Calculated properties

SrCaAu2Sn2 [P-3m1]; BEEF-vdW; volume 26.9 Å³ per atom
MgAuZn2 [I-4m2]; PBEsol (remark: without LO-TO splitting); highest zone-center phonon frequency 265 cm⁻¹
LaAg2Al2 [I4/mmm], +1.5% biaxial strain in the (110) plane; SCAN+rVV10; density of states within about 0.2 eV of the Fermi level 0.597 states/eV per atom; energy relative to the unstrained cell 3.299 meV/atom; mean in-plane stress, positive in tension 1.661 GPa
MgZrCo [Cmcm], at 6 GPa; PBEsol; density of states within about 0.2 eV of the Fermi level 0.689 states/eV per atom